crystal  symmetry  system  functional  calculated lowest direct band-gap energy E_dir [eV]
CaAgRhH6  F-43m  +0.75% uniaxial strain along [001]  HSE  4.640